Simulation summary

| crystal | system | method | remark | result |
|---|---|---|---|---|
| clean Si(001)-2×1 | band of the Ge-H stretch of GeH bonded to B, Ge and two Si (one mode per cell) at the reacting site after the step BH3(g) → BH2* + H* (at the two atoms of one dimer (bare Ge and bare Ge)), 2.4 nm² cell | DFT-PBEsol | the product may have lower forms | harmonic wavenumber 1936 cm⁻¹ |
| hydroxylated m-HfO2(-111) (2.3 terminal OH and 2.3 μ-OH per nm²) | band of the bend of OH bonded to two Hf (the 3rd highest in wavenumber of 5 such; one mode per cell) at the reacting site after the step (O)2HfCl2* + H2O → (O)2HfCl(OH)* + HCl (earlier: HfCl4 binds at O-H and loses Cl as HCl, then the grafted group loses Cl as HCl to another O-H), 1.3 nm² cell | rev-vdW-DF2 | such values missed their lab check in r2SCAN+rVV10; the product may have lower forms | harmonic wavenumber 766 cm⁻¹ |
| Q³ α-cristobalite SiO2(101) surface (4.9 SiOH nm⁻²) | band of the O-H stretch of weakly hydrogen-bonded OH bonded to Si (one mode per cell) at the reacting site before the step O-H* + GaMe3 → O-GaMe2* + CH4, 1.6 nm² cell | DFT-PBEsol | such values missed their lab check in r2SCAN+rVV10 | harmonic wavenumber 3493 cm⁻¹ |
| β-Si3N4(0001) with 6.0 NH2 and 6.0 NH per nm² | gain peak (mostly the symmetric N-H stretch of weakly hydrogen-bonded NH2 bonded to Si; the lower in wavenumber of 2 such) in the infrared difference spectrum (after less before, reacting groups only, field normal to the surface, 20 cm-1 line width) of the step N-H* + MoCl5 → N-MoCl4* + HCl, 1.5 nm² cell | r2SCAN+rVV10 | such values missed their lab check in r2SCAN+rVV10; the product may have lower forms | harmonic wavenumber 3448 cm⁻¹ |
| hydroxylated α-Al2O3(0001), with 15.3 bridging OH per nm² | band of the antisymmetric Si-C stretch of CH3 bonded to Si (mixed with the rock of CH3 bonded to Si; 2 modes per cell) at the reacting site after the step O-H* + SiMe3Cl → O-SiMe3* + HCl, 1.4 nm² cell | HSE06-D3(BJ) | such values missed their lab check in r2SCAN+rVV10; the product may have lower forms | intensity-weighted mean harmonic frequency 676 cm⁻¹ |
| H-covered 4H-SiC(0001) | band of the Si-H stretch of SiH bonded to three C (one mode per cell) at the reacting site before the step SiH3(g) + H* → SiH4(g) (at a surface Si atom), 1.0 nm² cell | r2SCAN+rVV10 | - | harmonic wavenumber 2172 cm⁻¹; anharmonic vibrational frequency in the Morse approximation 2095 cm⁻¹; harmonic vibrational frequency upon H-to-D isotopic substitution 1562 cm⁻¹ |